Calculated properties

BiB2Se6 (space group P1) | r²SCAN+rVV10 | density 4.75 g/cm³ | energy above competing phases 28 meV/atom | cohesive energy 3.69 eV/atom | states at Fermi level 0.02 per eV per atom
tetragonal Ni₂Mn (space group I4₁/amd) | r²SCAN | density 8.29 g/cm³ | energy above competing phases 40 meV/atom | cohesive energy 4.37 eV/atom | states at Fermi level 0.51 per eV per atom
orthorhombic WCuO₃ (space group Cmmm), nonmagnetic calculation | r²SCAN | density 7.08 g/cm³ | cohesive energy 5.84 eV/atom | states at Fermi level 0.105 per eV per atom
ZnTi2Te4 (space group C2/m) | r²SCAN | density 6.26 g/cm³ | energy above competing phases 93 meV/atom | cohesive energy 3.53 eV/atom | states at Fermi level 0.26 per eV per atom
monoclinic Hf₂GeO₂ (space group C2/m) | r²SCAN | density 10.68 g/cm³ | energy above competing phases 58 meV/atom | cohesive energy 6.96 eV/atom | states at Fermi level 0.10 per eV per atom
tetragonal iron monoaluminide (space group P4/mmm) | r²SCAN | density 5.44 g/cm³ | energy above competing phases 45 meV/atom | cohesive energy 4.33 eV/atom | states at Fermi level 0.50 per eV per atom; vs experimental value: FeAl (Pm-3m): density = 5.6 g/cm³
TiSbO2 (space group Cmc21) | r²SCAN+U | density 5.47 g/cm³ | energy above competing phases 52 meV/atom | states at Fermi level 0.11 per eV per atom
tetragonal ScCa₂AsS₂ (space group I4/mmm) | r²SCAN+rVV10 | density 3.34 g/cm³ | energy above competing phases 21 meV/atom | cohesive energy 5.15 eV/atom | states at Fermi level 0.04 per eV per atom
VO2(M1) (space group P21/c) | r²SCAN+U | density 4.64 g/cm³; vs experimental value: density = 4.65 g/cm³ (monoclinic, X-ray density)
tetragonal SnCo₂Fe₂Ti₂Ge (space group P-4m2) | r²SCAN | density 8.16 g/cm³ | energy above competing phases 102 meV/atom | cohesive energy 4.70 eV/atom | states at Fermi level 0.30 per eV per atom
trigonal Os₂Re₆Zr₃Pa (space group P3m1) | r²SCAN | density 15.78 g/cm³ | energy above competing phases 50 meV/atom | cohesive energy 7.44 eV/atom | states at Fermi level 0.81 per eV per atom
hexagonal Y₂Sr₂CP₂ (space group P6₃/mmc) | r²SCAN | density 3.71 g/cm³ | energy above competing phases 205 meV/atom | cohesive energy 4.67 eV/atom
triclinic Pd₅CaC₃ (space group P1) | r²SCAN | density 7.98 g/cm³ | energy above competing phases 67 meV/atom | states at Fermi level 0.63 per eV per atom
tetragonal CaAs₂Se₄ (space group P4/mmm) | r²SCAN | density 4.44 g/cm³ | energy above competing phases 158 meV/atom | cohesive energy 3.17 eV/atom | states at Fermi level 0.05 per eV per atom
MgTe (space group P42/mmc) | r²SCAN+rVV10 | density 3.67 g/cm³ | cohesive energy 2.79 eV/atom; vs experimental value: MgTe (phase not stated): density = 3.86 g/cm³ (hexagonal), cohesive energy = 132 kcal/mol (four-coordinate structure)
MgBe6C2N2 (space group I4/mmm) | r²SCAN | density 2.69 g/cm³ | energy above competing phases 161 meV/atom | cohesive energy 5.03 eV/atom